## CdBe$_4$Te$_5$ (I$\bar{4}$)
r2SCAN results
formation energy: -0.5 eV per atom

## Lu$_6$Co$_2$In (Immm)
r2SCAN results
formation energy: -0.3 eV per atom

## Na$_2$ZnSnO$_4$ (P2/m)
r2SCAN+rVV10 results
formation energy: -1.9 eV per atom

## CuAl$_3$As$_2$Te$_2$ (P$\bar{4}$m2)
HSE06 results
formation energy: -0.5 eV per atom